Computed values

Within GGA-PBE, a slab model of the (100) surface of Pt2GeSi (thickness ≈ 8 Å, indexed as {110} in the underlying tetragonal cell, Pd substituted for the outermost Ge) is found to have a DOS within ~0.2 eV of EF of 0.616 states/eV per atom. Within GGA-PBEsol, a neutral As vacancy in NbSiAs (P4/nmm) (24-atom cell) is found to have an average outward breathing displacement of the defect's nearest neighbours of -0.010 angstrom and a displacement d_max of the most displaced host atom of 0.055 angstrom. Ir substituting for Nb in rhombohedral KNbO3 (R3m) (1 in 9) was studied in DFT-LDA, where its total spin moment per cell equals 2 Bohr magnetons and its largest local magnetic moment (spin contribution) equals 0.940 Bohr magnetons. The (001) facet of IrTe2 (#12) (9.0 Å thick film) was studied in GGA-PBE, where its DOS within ~0.2 eV of EF equals 0.298 states/eV per atom. Within GGA-PBE, the (100) facet of MoP2 (#12) (14.9 Å thick film) is found to have an electron work function of 4.60 eV. A neutral O-site vacancy (V_O) (site 1 of 8) in Ag2Ta8O21 (#12) (supercell size: 31 atoms) was studied in GGA-PBEsol, where its computed maximum bandgap in the neighbourhood of the Fermi energy equals 1.020 eV and its computed gap between the highest occupied and lowest unoccupied levels equals 1.020 eV. Within optB88-vdW, Sb substituting for Te (site 3 of 3) in Mo4S3Se2Te3 (Cm) (1 in 6) is found to have a computed maximum bandgap in the neighbourhood of the Fermi energy of 0.349 eV and a computed gap between the highest occupied and lowest unoccupied levels of 0.000 eV. Within GGA-PBEsol, Cs2Pb2BrCl5 (#139) is found to have a hole effective mass (harmonic mean over directions) of 0.162 mₑ. The (11-20) facet of Cu2GaAlO4 (#164) (4.4 Å thick film) was studied in GGA-PBEsol, where its VBM depth below vacuum equals 4.72 eV. A sheet of TiSTe (P3m1) (1 layer) was studied in PBE+D3(BJ), where its DOS within ~0.2 eV of EF equals 0.450 states/eV per atom. The (11-20) facet of CdHgSSe (#156) (8.6 Å thick film) was studied in vdW-DF-cx, where its computed minimum direct band gap equals 1.387 eV. Within GGA-PBE, Al3GaSbAs3 (#160) is found to have an average electron effective mass of 0.08 mₑ.